DFT results

BaPd2As2 in I4/mmm was studied in DFT (r2SCAN), where its 450 nm reflectance equals 35 %, its 550 nm reflectance equals 42 %, its 633 nm reflectance equals 44 % and its 650 nm reflectance equals 44 %. Sc2Pd6B in P4/mmm was studied in DFT (r2SCAN), where its 450 nm reflectance equals 57 %, its 550 nm reflectance equals 61 %, its 633 nm reflectance equals 58 % and its 650 nm reflectance equals 57 %. Within DFT (r2SCAN), NdCrAsO in P4/nmm is found to have a 450 nm reflectance of 27 %, a 550 nm reflectance of 23 %, a 633 nm reflectance of 29 % and a 650 nm reflectance of 29 %. HfAg4Zn5 in P4/mmm was studied in DFT (r2SCAN), where its 450 nm reflectance equals 48 %, its 550 nm reflectance equals 61 %, its 633 nm reflectance equals 80 % and its 650 nm reflectance equals 82 %. La4Cu in I4/m was studied in DFT (r2SCAN), where its 450 nm reflectance equals 63 %, its 550 nm reflectance equals 68 %, its 633 nm reflectance equals 67 % and its 650 nm reflectance equals 67 %. Within DFT (r2SCAN), Rh2Ir2Cu in P-3m1 is found to have a 450 nm reflectance of 67 %, a 550 nm reflectance of 72 %, a 633 nm reflectance of 75 % and a 650 nm reflectance of 76 %. FeGa4Al in I4/mcm was studied in DFT (r2SCAN), where its 450 nm reflectance equals 62 %, its 550 nm reflectance equals 62 %, its 633 nm reflectance equals 62 % and its 650 nm reflectance equals 61 %. Nb4C2BiAs in P-6m2 was studied in DFT (r2SCAN), where its 450 nm reflectance equals 50 %, its 550 nm reflectance equals 55 %, its 633 nm reflectance equals 56 % and its 650 nm reflectance equals 56 %. Zr4InGa in P4/mcc was studied in DFT (r2SCAN), where its 450 nm reflectance equals 49 %, its 550 nm reflectance equals 49 %, its 633 nm reflectance equals 50 % and its 650 nm reflectance equals 50 %. Within DFT (r2SCAN), Ba2MgPd4Sb3 in P-4m2 is found to have a 450 nm reflectance of 34 %, a 550 nm reflectance of 47 %, a 633 nm reflectance of 53 % and a 650 nm reflectance of 54 %. Within DFT (r2SCAN), Cu4Te2SeS in I-42m is found to have a 450 nm reflectance of 15 %, a 550 nm reflectance of 75 %, a 633 nm reflectance of 83 % and a 650 nm reflectance of 84 %. Sr2PdAuAl4 in Amm2 was studied in DFT (r2SCAN), where its 450 nm reflectance equals 46 %, its 550 nm reflectance equals 43 %, its 633 nm reflectance equals 51 % and its 650 nm reflectance equals 53 %.